Simulation summary

| Crystal | Space group | Case | measured | Method | Result |
|---|---|---|---|---|---|
| Au2CuSn3 | P-3m1 | (10-10) surface, 7.4 Å film | - | DFT (r2SCAN) | work function 4.3 eV |
| ferrite (Fe) | - | (001) surface plane, 4.3 Å film | - | DFT-PBE | mean distance to the nearest neighbour 2.448 Å; distance between the film's outermost nuclei 2.816 Å; shortest distance between two atoms 2.448 Å |
| (11-20) wurtzite MgSe surface | P63mc, hexagonal | 8.4 Å film | bulk MgSe (zinc blende, F-43m): band gap 4.05 eV (300 K) | HSE06@PBE | computed smallest direct gap 3.786 eV |
| Sr2PbAl3Ge3H3 | R3, rhombohedral | - | - | DFT-PBEsol | shear modulus (Hill average) 36.78 GPa; Young's modulus (Hill average) 89.30 GPa; highest zone-centre vibration of the computed cell 1273 cm⁻¹; Poisson's ratio (Hill average) 0.214; longitudinal speed of sound in a polycrystal 4.481 km/s; transverse speed of sound in a polycrystal 2.704 km/s |